r²SCAN gives CaCoN3 (Pmma, no. 51) a theoretical bandgap energy of 0.0 eV.
r²SCAN+rVV10 predicts that FrAuNpTe3 (Cmcm, no. 63) has a volume per atom of 36 Å3/atom.
r²SCAN+rVV10 predicts that Na6SrBr8 (Fm-3m, no. 225) has a distance to the convex hull of 24 meV atom⁻¹, an atomization energy per atom of 3.27 eV/atom and a density of 3.42 g cm⁻³.
r²SCAN gives FeRh3 (Cmmm, no. 65) an electric field gradient V_zz at Fe of 0.30 ×10²¹ V/m² and a quadrupole asymmetry parameter for iron of 0.41.
r²SCAN gives BaThWN4 (P21/m) a m_h* along b of 1.7 m_0, a m_h* (2° from a) of 6.6 m_0 and a hole effective mass m_h* at 2° from the (001) normal of 17 m_0.
r²SCAN gives TaMn4Ni15 (P4/mmm) an electronic density of states at the Fermi level N(E_F) of 0.46 per eV per atom.
r²SCAN gives Ti3AuGa2 (P4/mmm) a heat of formation of -0.5 eV/atom.
r²SCAN gives PrCuSi (P63/mmc) a N_5d(E_F) of Pr in states/(eV·Pr atom) of 0.84, a N_3d(E_F) of Cu in states/(eV·Cu atom) of 0.083 and a N_3p(E_F) of Si in states/(eV·Si atom) of 0.22.
r²SCAN gives CeZnN2 (R-3m) an electric field gradient V_zz at N of 2.63 ×10²¹ V/m², a quadrupole asymmetry parameter for nitrogen of 0.00, an unsigned quadrupole coupling constant (QCC) of N of 1.30 MHz and a highest ν_NQR(N) of 0.975 MHz.
r²SCAN gives Rb2Li2ZrO4 (C2/m, no. 12) a distance between the nearest lithium and oxygen atoms of 1.90 Å, a distance between the nearest zirconium and oxygen atoms of 2.11 Å and a distance between the nearest rubidium and oxygen atoms of 2.92 Å.
r²SCAN predicts that Sc6CN2 (C2/m) has a R at λ = 450 nm of 25 %, a R at λ = 550 nm of 33 %, a R at λ = 633 nm of 44 % and a R at λ = 650 nm of 45 %.
r²SCAN gives Sc5Rh2 (C2/c, no. 15) an abs. cross section per particle volume (small sphere in water, 400–700 nm) of 16 μm²/μm³ and an abs. cross section per particle volume (small sphere in water, 700–1350 nm) of 6.0 μm²/μm³.
r²SCAN+U gives CaMnP2O7 (P-1, no. 2) a distance between the nearest phosphorus and oxygen atoms of 1.50 Å, a distance between the nearest manganese and oxygen atoms of 2.17 Å and a distance between the nearest calcium and oxygen atoms of 2.32 Å.
r²SCAN gives Ti6O (P-31m) a real part of the dielectric function at 633 nm of 3.4 and an imaginary relative permittivity (2nk) at 633 nm of 26.
r²SCAN+rVV10 gives SrSbAs (P21/m) an abs. cross section per particle volume (small sphere in water, 400–700 nm) of 19 μm²/μm³ and an abs. cross section per particle volume (small sphere in water, 700–1350 nm) of 5.1 μm²/μm³.
r²SCAN predicts that La2Cu2Sn3 (Cmcm, no. 63) has a bare conduction-electron plasma energy E_p of 2.31 eV, a lowest bare plasma energy over all polarisations of 1.53 eV, an energy of the lowest-lying plasmon of 13.16 eV, a solar absorptance α_s (opaque) of 47 %, a T_lum (film thickness 10 nm) of 23 % and a spectral width of the hyperbolic regime of 0.00 eV.
r²SCAN predicts that La6RhPt5 (C2/m) has a distance between the nearest lanthanum and rhodium atoms of 2.93 Å and a distance between the nearest lanthanum and platinum atoms of 2.99 Å.
r²SCAN+rVV10 predicts that La6P2SBr3 (C2/m) has a heat of formation of -1.9 eV/atom.
r²SCAN predicts that CoInSb (F-43m) has a B_0 of 75 GPa.
HSE06 gives EuGd(PO4)2 (I-4m2, no. 119) a theoretical smallest direct gap of 3.39 eV.
r²SCAN+rVV10 predicts that Cs3InSe3 (C2/m, no. 12) has a distance to the convex hull of 0.0 meV atom⁻¹, an atomization energy per atom of 3.17 eV/atom and a density of 4.38 g cm⁻³.
r²SCAN predicts that Sc4NiZn3 (P4/mmm, no. 123) has an elastic stiffness C11 of 132 GPa, an elastic stiffness C12 of 68.1 GPa, an elastic stiffness C13 of 71.1 GPa, an elastic stiffness C33 of 122 GPa, an elastic stiffness C44 of 62.8 GPa and an elastic stiffness C66 of 68.1 GPa.
r²SCAN gives YPtZn2Al (Imm2, no. 44) a R at λ = 450 nm of 49 %, a R at λ = 550 nm of 54 %, a R at λ = 633 nm of 72 % and a R at λ = 650 nm of 73 %.
HSE06 gives BaAcMnO4 (I4mm, no. 107) a theoretical bandgap energy of 0.0 eV.